With r2SCAN+rVV10, we obtain for SnAs (space group I4mm) a Sn 5s orbital occupancy per atom of 1.5, a normalized first moment of the occupied Sn 5s projected density of states about EF of -6.98 eV, a Sn 5p orbital occupancy per atom of 2.1, an As 4s orbital occupancy per atom of 1.7, a normalized first moment of the occupied As 4s projected density of states about EF of -10.98 eV and an As 4p orbital occupancy per atom of 3.6.
With DFT (r2SCAN), we obtain for TiVMoCo (space group F-43m) a Co 3d orbital occupancy per atom of 7.8 and a normalized first moment of the occupied Co 3d projected density of states about EF of -2.30 eV.
Calculations on YCoRh2Ga4 intermetallic (space group R-3m) with DFT (r2SCAN) yield a Ga 4s orbital occupancy per atom of 1.1, a normalized first moment of the occupied Ga 4s projected density of states about EF of -7.18 eV, a Ga 4p orbital occupancy per atom of 2.2 and a normalized first moment of the occupied Ga 4p projected density of states about EF of -3.68 eV.
With DFT (r2SCAN), we obtain for CsBe4(BO3)3 (space group Pnma) a Cs 5p orbital occupancy per atom of 5.9, a cesium 5p band centre (filled states only, valence band top at zero) of -5.91 eV, a B 2p orbital occupancy per atom of 1.1, a boron 2p band centre (filled states only, valence band top at zero) of -4.45 eV, an O 2p orbital occupancy per atom of 5.0 and an oxygen 2p band centre (filled states only, valence band top at zero) of -2.93 eV.
With DFT (r2SCAN), we obtain for NiRhPtGe (space group Fmmm) a Ni 3d orbital occupancy per atom of 8.8, a normalized first moment of the occupied Ni 3d projected density of states about EF of -1.92 eV, a Rh 4d orbital occupancy per atom of 8.4, a normalized first moment of the occupied Rh 4d projected density of states about EF of -2.75 eV, a Pt 5d orbital occupancy per atom of 9.0 and a normalized first moment of the occupied Pt 5d projected density of states about EF of -3.78 eV.
With DFT (r2SCAN), we obtain for Ag6InO8Cl (space group Fm-3m) an Ag 4d orbital occupancy per atom of 9.3, a normalized first moment of the occupied Ag 4d projected density of states about EF of -4.23 eV, an In 5s orbital occupancy per atom of 0.6, a normalized first moment of the occupied In 5s projected density of states about EF of -5.65 eV, an In 5p orbital occupancy per atom of 0.7 and a normalized first moment of the occupied In 5p projected density of states about EF of -4.36 eV.
With DFT (r2SCAN), we obtain for ordered Ba0.8Ca0.2TiO3 (space group P4/mmm) a Ba 5p orbital occupancy per atom of 5.9, a barium 5p band centre (filled states only, valence band top at zero) of -10.07 eV, a Ti 3d orbital occupancy per atom of 2.0, a titanium 3d band centre (filled states only, valence band top at zero) of -3.12 eV, an O 2p orbital occupancy per atom of 5.1 and an oxygen 2p band centre (filled states only, valence band top at zero) of -2.11 eV.
With DFT (r2SCAN), we obtain for BaCm2O4 (space group Pnma) a Ba 5p orbital occupancy per atom of 5.9, a barium 5p band centre (filled states only, valence band top at zero) of -11.96 eV, a Cm 6d electron count per atom (filled states) of 1.2, a centre of the filled Cm 6d band with respect to the valence band maximum of -3.07 eV, a Cm 5f electron count per atom (filled states) of 7.1 and a centre of the filled Cm 5f band with respect to the valence band maximum of -1.15 eV.
Calculations on KSr3Br7 (potassium strontium bromide) (space group Cmcm) with r2SCAN+rVV10 yield a K 3p orbital occupancy per atom of 6.0, a potassium 3p band centre (filled states only, valence band top at zero) of -11.85 eV, a Br 4p orbital occupancy per atom of 5.8 and a bromine 4p band centre (filled states only, valence band top at zero) of -1.39 eV.
With DFT (r2SCAN), we obtain for NbPd6Au2 intermetallic (space group P4_2/mnm) a Nb 4d orbital occupancy per atom of 3.9, a normalized first moment of the occupied Nb 4d projected density of states about EF of -3.47 eV, a Pd 4d orbital occupancy per atom of 9.3, a normalized first moment of the occupied Pd 4d projected density of states about EF of -2.76 eV, an Au 5d orbital occupancy per atom of 9.6 and a normalized first moment of the occupied Au 5d projected density of states about EF of -4.77 eV.
Calculations on Ba5In4 intermetallic (space group C2/m) with DFT (r2SCAN) yield a Ba 5p orbital occupancy per atom of 6.0, a normalized first moment of the occupied Ba 5p projected density of states about EF of -14.32 eV, an In 5s orbital occupancy per atom of 1.5, a normalized first moment of the occupied In 5s projected density of states about EF of -5.12 eV, an In 5p orbital occupancy per atom of 2.9 and a normalized first moment of the occupied In 5p projected density of states about EF of -1.26 eV.
With DFT (r2SCAN), we obtain for Ba2PdIn2 intermetallic (space group C2/m) a Ba 5p orbital occupancy per atom of 6.0, a normalized first moment of the occupied Ba 5p projected density of states about EF of -14.06 eV, a Pd 4d orbital occupancy per atom of 9.5, a normalized first moment of the occupied Pd 4d projected density of states about EF of -2.84 eV, an In 5s orbital occupancy per atom of 1.5 and a normalized first moment of the occupied In 5s projected density of states about EF of -5.16 eV.
Calculations on EuMgPb intermetallic (space group Pnma) with DFT (r2SCAN) yield a Eu 5d orbital occupancy per atom of 1.6, a normalized first moment of the occupied Eu 5d projected density of states about EF of -2.59 eV, a Eu 4f orbital occupancy per atom of 6.9, a normalized first moment of the occupied Eu 4f projected density of states about EF of -0.33 eV, a Pb 6s orbital occupancy per atom of 1.5 and a normalized first moment of the occupied Pb 6s projected density of states about EF of -8.85 eV.
With r2SCAN+U, we obtain for Ba2PuTcO6 (barium plutonium technetium oxide) (space group Fm-3m) a Ba 5p orbital occupancy per atom of 5.9, a barium 5p band centre (filled states only, valence band top at zero) of -12.53 eV, a Pu 6d orbital occupancy per atom of 1.5, a plutonium 6d band centre (filled states only, valence band top at zero) of -4.21 eV, a Pu 5f orbital occupancy per atom of 4.8 and a plutonium 5f band centre (filled states only, valence band top at zero) of -2.04 eV.
Calculations on Pd8In2As (palladium indium arsenide) (space group P4/mmm) with DFT (r2SCAN) yield an As 4s orbital occupancy per atom of 1.6, a normalized first moment of the occupied As 4s projected density of states about EF of -12.32 eV, an As 4p orbital occupancy per atom of 3.4 and a normalized first moment of the occupied As 4p projected density of states about EF of -4.84 eV.
Calculations on Hf3ZrBN3 (space group Pm-3m) with DFT (r2SCAN) yield a N 2p orbital occupancy per atom of 4.1 and a normalized first moment of the occupied N 2p projected density of states about EF of -5.16 eV.